Simulation summary

We ran HSE06 on the (010) surface plane of monoclinic Ga₂La₃Ge₄ (C2/m) (slab thickness = 8.5 Å) and found that its near-Fermi-level density of states (DOS, window half-width ≈ 0.2 eV) is 0.311 states/eV per atom.

When the (010) surface of Ag3Cd2BiO6 (C2/m) (15.2 Å film) is calculated with WC, the near-Fermi-level density of states (DOS, window half-width ≈ 0.2 eV) is 0.266 states/eV per atom.

We ran LDA on the (001) surface plane of tetragonal VTiGe (I4/mmm) (slab thickness = 6.9 Å) and found that its near-Fermi-level density of states (DOS, window half-width ≈ 0.2 eV) is 0.860 states/eV per atom.

We ran optPBE-vdW on a (110)-oriented film of CrTa₃ (approximately 9 Å thick, with Mn on the outermost Cr sites) and found that its near-Fermi-level density of states (DOS, window half-width ≈ 0.2 eV) is 1.008 states/eV per atom.

We ran HSE06 on the (110) surface plane of tetragonal Zn₂ZrY (P4/mmm) (slab thickness = 7.2 Å) and found that its near-Fermi-level density of states (DOS, window half-width ≈ 0.2 eV) is 0.870 states/eV per atom.

When a (100)-oriented film of Zn₂Y₂Ca (~12 Å thick, indexed on the ordered crystal's axes, outermost Y replaced by Sc) is calculated with HSE06, the near-Fermi-level density of states (DOS, window half-width ≈ 0.2 eV) is 0.779 states/eV per atom.

We ran HSE06 on the (110) surface plane of cubic CdBa (Pm-3m) (slab thickness = 8.8 Å) and found that its near-Fermi-level density of states (DOS, window half-width ≈ 0.2 eV) is 0.709 states/eV per atom.

We ran PBEsol on the (110) surface plane of tetragonal CuAg₃La₄ (P4/mmm) (slab thickness = 5.2 Å) and found that its near-Fermi-level density of states (DOS, window half-width ≈ 0.2 eV) is 1.549 states/eV per atom.

When the (110) surface plane of B2 uranium monoarsenide (slab thickness = 7.3 Å) is calculated with HSE06, the near-Fermi-level density of states (DOS, window half-width ≈ 0.2 eV) is 0.299 states/eV per atom and the spin polarisation near the Fermi level is 37.05 %.

We ran optB88-vdW on the (110) surface of CrB-type YGe (Cmcm) (11.8 Å film) and found that its near-Fermi-level density of states (DOS, window half-width ≈ 0.2 eV) is 0.713 states/eV per atom.

When the (11-20) surface plane of rhombohedral Ti₂HfC₂ (R-3m) (slab thickness = 6.3 Å) is calculated with r2SCAN+SOC, the near-Fermi-level density of states (DOS, window half-width ≈ 0.2 eV) is 0.771 states/eV per atom.

When the (100) surface plane of monoclinic Ag₅Pt₂ (C2/m) (slab thickness = 8.9 Å) is calculated with vdW-DF2 (remark: doubtful), the near-Fermi-level density of states (DOS, window half-width ≈ 0.2 eV) is 0.311 states/eV per atom.